First-principles data

## H/Si(001)-(2×1) with rebonded SB-type steps, reaction BH3(g) + H* → BH2* + H2(g) (exchange with a surface group; the two bonds swap partners) at a surface Si atom that is rebonded to a step, cell cross-section 4.73 nm² parallel to the surface
ωB97M-V//r2SCAN+rVV10 results
remark: not checked against measurements; other bonds change too
reaction energy with both reactants and products at infinite separation: -0.54 eV
reaction energy ΔE, separated reactants → adsorbed products (before desorption): -0.62 eV
energy needed to release the adsorbed product into the gas phase: 0.07 eV

## SiHCH2CHCH2* → CH2CHCH2* + SiH* on Co/Si-terminated CoSi(100)
r2SCAN+rVV10//rev-vdW-DF2 results
remark: not checked against measurements; the slab's lower magnetic state isn't used
surface reaction energy ΔE, each adsorbate in its own cell: 0.37 eV